DFT results

| Compound | Case | Theory | Remark | Harmonic wavenumber [cm-1] |
|---|---|---|---|---|
| otherwise Cl-covered Si(001)-2×1 | band of the Si-Se stretch of SeH bonded to Si (mixed with the motion of the slab's own bonds; one mode per cell) at the reacting site after the step H2Se(g) → SeH* + H* (at the two atoms of one dimer (bare Si and bare Si)), 2.4 nm² cell | r²SCAN+rVV10 | the product may have lower forms | 438 |